DFT results

mBEEF predicts that Pb2CdSnTe4 (No. 66) (+1.6% [100] uniaxial strain, lateral dimensions fixed) has a DOS within ~0.4 eV of EF of 0.093 states/eV per atom.

PBEsol predicts that MnNiZn2 (I4/mmm) (at 3 GPa) has a vL (polycrystal) of 5.369 km s⁻¹, an isotropic aggregate VS of 2.725 km s⁻¹ and a θD from the mean sound velocity of 397.2 K.

SevenNet-l3i5 (machine-learned potential) gives Sr4N4ClF (No. 5) (remark: without LO-TO splitting) a highest optical phonon frequency at Γ of 1145 cm-1.

AM05 gives InGaAl2P4 (No. 160) a hole effective mass (harmonic mean over directions) of 0.297 m0.

GW (G₀W₀@r²SCAN) gives Se2Br (No. 12) (same cell size and shape as Se2Cl) a computed smallest valence-to-conduction band gap at the same k-point of 1.599 eV.

PBEsol gives NpSb2 (No. 129) (remark: not the ground state) a calculated density of 10.36 g/cm³, an average nearest-neighbour interatomic distance of 3.051 angstrom, an a-axis lattice constant of 4.265 angstrom, a lattice constant c of 8.467 angstrom and a mean first-shell distance ⟨R⟩ for the Sb site of 3.099 angstrom.

r2SCAN predicts that Ta2O5 (No. 55) (uniaxial [100] strain of +1%) has an a-axis lattice constant of 5.698 angstrom, a cell length b of 11.96 angstrom, a lattice constant c of 3.576 angstrom, a calculated density of 6.019 g/cm³, an average nearest-neighbour interatomic distance of 1.863 angstrom and a shortest bond length from O to its first coordination sphere of 1.818 angstrom. As measured, unstrained Ta2O5 (rhombic) has a density of 8.2 g/cm³.

HSE06 gives LaAgSb (No. 194) (same cell size and shape as LaCuSb) a computed electronic band gap of 0.00 eV.